## Pb2Sn2S3Se in Cm
DFT (LDA) results
remark: doubtful: it includes the strain energy of another functional's geometry
formation energy: -0.51 eV per atom

## Ruddlesden-Popper Sr3Fe2O6
PBEsol+DMFT results
remark: not the ground state
largest lasting moment of a d shell in the paramagnet: 4.626 μB
largest instantaneous moment of a d shell: 4.661 μB